Crystal; Space group; Case; Theory; Remark; Isotropic hyperfine constant a of yttrium-89 [MHz]; ⁸⁹Y uniaxial hyperfine constant (A∥ − a_iso)/2 [MHz]
cubic Y2O3; Ia-3; Ti on Y's site, charge +2, spin 1/2, on the Y site with 6 O at a mean 2.28 Å, about C1 symmetry, nucleus: Y with 6 O at 2.21 to 2.40 Å, 2.25 Å from the atom with the most spin; HSE06; the isotropic part lacks core polarization; 8.42; 0.15